formula & space group & case & theory & remark & surface energy [J/m²] \\
\hline
Nb$_{3}$C(0 2 1) slab & No. 59 & - & DFT-r2SCAN & - & 2.54 \\
Sr3LaO4 & Pm-3m & (100) surface & DFT-r2SCAN & - & 0.60 \\
Ca$_{3}$MgGeN$_{4}$(0 0 1) slab & No. 52 & - & DFT-r2SCAN & - & 0.95 \\
TlBi$_{3}$Te$_{2}$I$_{6}$(1 1 1) slab & No. 5 & - & r2SCAN+rVV10 & - & 0.18 \\
CsZnInAs2 & Pnma & (001) surface & r2SCAN+rVV10 & perhaps lowered by a distortion & 0.47 \\
1T-SnSe2 & P-3m1 & (0001) surface & r2SCAN+rVV10 & - & 0.14 \\
wurtzite BeSe(10$\bar{1}$0) slab & - & - & r2SCAN+rVV10 & - & 0.66 \\
BaScSb2 & P21/c & (210) surface & r2SCAN+rVV10 & - & 0.70 \\
Cs$_{2}$Te$_{2}$S(1 1 $\bar{2}$) slab & No. 9 & - & r2SCAN+rVV10 & may be polar & 0.30 \\
LiAlSi(0 0 1) slab & No. 65 & - & DFT-r2SCAN & perhaps lowered by a distortion & 0.76 \\
Sb$_{2}$SiO$_{5}$(2 0 $\bar{1}$) slab & No. 15 & - & r2SCAN+rVV10 & - & 0.72 \\
Sc$_{3}$As$_{2}$Te(0001) slab & No. 194 & - & DFT-r2SCAN & - & 1.00 \\
RbSnBi & Pnma & (210) surface & DFT-r2SCAN & - & 0.17 \\
Tl$_{2}$Sb$_{3}$AsO$_{12}$(0001) slab & No. 149 & - & r2SCAN+rVV10 & - & 0.18 \\
SiCF$_{8}$(2 1 1) slab & No. 215 & - & r2SCAN+rVV10 & - & 0.08 \\
ordered Ga$_{0.25}$Al$_{0.75}$As(11$\bar{2}$1) slab & No. 156 & - & DFT-r2SCAN & - & 0.90 \\
CoGa$_{4}$Al(1 1 2) slab & No. 140 & no spin & DFT-r2SCAN & - & 1.08 \\
V$_{3}$W$_{6}$Mo$_{2}$(2 0 $\bar{1}$) slab & No. 12 & - & DFT-r2SCAN & - & 3.60 \\
FeNi$_{2}$BeB$_{2}$(1 3 1) slab & No. 42 & - & DFT-r2SCAN & - & 2.22 \\
DyTa7O19 & P-6c2 & (10-12) surface & DFT-r2SCAN & - & 1.28 \\
CaInSe$_{2}$(2 1 0) slab & No. 227 & - & r2SCAN+rVV10 & - & 0.39 \\
CuBe$_{2}$BSe$_{4}$(1 1 0) slab & No. 121 & - & DFT-r2SCAN & - & 0.46 \\
Sr$_{2}$Br$_{3}$F$_{13}$(1 1 $\bar{1}$) slab & No. 2 & - & DFT-r2SCAN & perhaps lowered by a distortion & 0.15 \\
Bi$_{4}$NiTe$_{3}$(10$\bar{1}$4) slab & No. 160 & no spin & r2SCAN+rVV10 & - & 0.39 \\
CaSmFeO4 & Aem2 & (113) surface & r2SCAN+U & - & 1.25 \\
SrIr2O6 & P-31m & (0001) surface & DFT-r2SCAN & - & 0.88 \\
LaAcAl$_{2}$O$_{6}$(1 0 1) slab & No. 123 & another cut & DFT-r2SCAN & - & 2.83 \\
LiBTe$_{2}$(1 1 0) slab & No. 122 & - & DFT-r2SCAN & - & 0.26 \\
KSbO3-type Bi$_{3}$Os$_{3}$O$_{11}$(1 1 0) slab & - & - & DFT-r2SCAN & - & 1.21 \\
Sc$_{3}$C$_{4}$(1 0 1) slab & No. 128 & - & DFT-r2SCAN & - & 1.09 \\
NaGe$_{2}$Br$_{5}$(2 0 $\bar{1}$) slab & No. 5 & - & r2SCAN+rVV10 & - & 0.17 \\
B$_{2}$AsP(1 0 1) slab & No. 122 & - & DFT-r2SCAN & may be polar & 1.99 \\